Calculated properties

| compound | space group | case | theory | result |
|---|---|---|---|---|
| hexagonal NbRuIr | P6₃/mmc | - | HISS+SOC | mean density of states in a window of roughly ±0.2 eV centred on EF 0.347 states/eV per atom |
| tetragonal RuCoNiAl₃ | P4mm | -2% biaxial strain in the (001) plane | HSE06 | mean density of states in a window of roughly ±0.2 eV centred on EF 0.216 states/eV per atom; elastic strain energy 12.22 meV/atom; mean in-plane stress σ∥ (positive = tensile) -8.275 GPa |
| tetragonal ZrIr₂Zn | P4/mmm | +0.75% biaxial strain in the (110) plane | HSE12s | mean density of states in a window of roughly ±0.2 eV centred on EF 0.168 states/eV per atom; ⟨vF⟩ 5.571 10⁵ m/s; elastic strain energy 2.361 meV/atom; mean in-plane stress σ∥ (positive = tensile) 3.077 GPa |
| tetragonal ZrAgGa₂ | P4/mmm | -1.5% biaxial strain in the (001) plane | LDA | mean density of states in a window of roughly ±0.2 eV centred on EF 0.349 states/eV per atom; ⟨vF⟩ 6.336 10⁵ m/s; elastic strain energy 5.255 meV/atom; mean in-plane stress σ∥ (positive = tensile) -3.261 GPa |
| monoclinic TaCdI₄ | C2/m | - | r2SCAN | mean density of states in a window of roughly ±0.2 eV centred on EF 0.626 states/eV per atom |
| orthorhombic Ag₃Si | Pmm2 | - | LDA | mean density of states in a window of roughly ±0.2 eV centred on EF 0.297 states/eV per atom; ⟨vF⟩ 9.289 10⁵ m/s |
| tetragonal yttrium dicarbide | I4/mmm | +1% biaxial strain in the (001) plane | r2SCAN | mean density of states in a window of roughly ±0.2 eV centred on EF 0.248 states/eV per atom; ⟨vF⟩ 9.508 10⁵ m/s; elastic strain energy 2.232 meV/atom; mean in-plane stress σ∥ (positive = tensile) 2.508 GPa |
| tetragonal Lu₂WMo | P4mm | - | r2SCAN-L | mean density of states in a window of roughly ±0.2 eV centred on EF 0.775 states/eV per atom; ⟨vF⟩ 3.688 10⁵ m/s |
| Y2CuZn | P4/mmm | - | WC | mean density of states in a window of roughly ±0.2 eV centred on EF 0.911 states/eV per atom; ⟨vF⟩ 3.112 10⁵ m/s |
| tetragonal SrCa₂LaRh | P4/mmm | on the lattice of SrCa2LaNi | PBEsol | mean density of states in a window of roughly ±0.2 eV centred on EF 0.859 states/eV per atom; Drude plasma energy ħω_p averaged over directions 2.847 eV; basal-plane Drude plasma energy ħω_p 2.804 eV; unscreened plasma frequency along c 2.931 eV; directionally averaged resistivity–mean free path product 21.57 10⁻¹⁶ Ω m²; basal-plane ρλ 22.63 10⁻¹⁶ Ω m² |
| tetragonal ZnAgCu | I4mm | - | HSE06 | mean density of states in a window of roughly ±0.2 eV centred on EF 0.224 states/eV per atom |
| tetragonal CaPd₂PSi | I4mm | - | r2SCAN-L | mean density of states in a window of roughly ±0.2 eV centred on EF 0.436 states/eV per atom |
| Zr2MoPd | P4/mmm | - | revTPSS | mean density of states in a window of roughly ±0.2 eV centred on EF 0.655 states/eV per atom; ⟨vF⟩ 3.697 10⁵ m/s |
| hexagonal Y₂InN | P6₃/mmc | - | HSE03 | mean density of states in a window of roughly ±0.2 eV centred on EF 0.476 states/eV per atom |
| orthorhombic Ti₂W₂CN | Imm2 | - | SG4 | mean density of states in a window of roughly ±0.2 eV centred on EF 0.647 states/eV per atom |
| monoclinic RhCuTe₄ | P2/m | at 4 GPa | OFR2 | mean density of states in a window of roughly ±0.2 eV centred on EF 0.412 states/eV per atom |
| rhombohedral Hf₂GaO | R3m | - | r2SCAN+D3(BJ)-ATM | mean density of states in a window of roughly ±0.2 eV centred on EF 0.682 states/eV per atom; ⟨vF⟩ 2.793 10⁵ m/s |
| rhombohedral MgHf₂C | R3m | - | SCAN | mean density of states in a window of roughly ±0.2 eV centred on EF 0.570 states/eV per atom; ⟨vF⟩ 3.527 10⁵ m/s; ΔE relative to P63/mmc 7.80 meV/atom |
| Zr4NiCu | I422 | - | PBEsol | mean density of states in a window of roughly ±0.2 eV centred on EF 1.040 states/eV per atom |
| hexagonal ScTa₅ | P6̄2m | - | HSE06 | mean density of states in a window of roughly ±0.2 eV centred on EF 0.727 states/eV per atom |
| Y3Pd2Cu | P4/mmm | - | SG4 | mean density of states in a window of roughly ±0.2 eV centred on EF 0.599 states/eV per atom |
| monoclinic Al₂ScPd₂ | C2/m | on the lattice of Mg2ScPd2 | WC | mean density of states in a window of roughly ±0.2 eV centred on EF 0.332 states/eV per atom |
| orthorhombic AuAg₃In₂ | Amm2 | - | r2SCAN | mean density of states in a window of roughly ±0.2 eV centred on EF 0.284 states/eV per atom; Drude plasma energy ħω_p averaged over directions 7.787 eV; directionally averaged resistivity–mean free path product 10.36 10⁻¹⁶ Ω m² |
| tetragonal NiAuSn | I4/mmm | +0.75% uniaxial strain along [100] | r2SCAN+rVV10 | mean density of states in a window of roughly ±0.2 eV centred on EF 0.633 states/eV per atom; elastic strain energy 0.312 meV/atom; axial stress under uniaxial loading (tensile positive) 0.782 GPa |